DFT results

Calculations on interstitial H near the interface of nitrided SiO2 on 4H-SiC(11-20) (3.8 Å into the 4H-SiC from interface 2, bonded to 1 C + 1 Si at charge +1, bonded to 3 Si at charge -1) with HSE06 (remark: one site in one model; this method missed its lab check) yield a position of the +1/-1 charge transition level relative to the valence-band maximum of 4H-SiC of 1.81 eV, an E_CBM − ε(+1/-1) in 4H-SiC of 1.33 eV, a (+1/-1) charge transition level above the VBM of amorphous SiO2 of 4.40 eV and a thermodynamic transition level (+1/-1), energy below the conduction band minimum of amorphous SiO2 of 3.07 eV.